First-principles data

Q: What does PBE give for ordered Hf0.6Zr0.4N in C2/m ((001) biaxial strain, ε = +1.5%)?
A: The longest distance from Hf to its first shell of neighbours is 2.307 Å and the strain normal to the (001) plane is -0.963 %.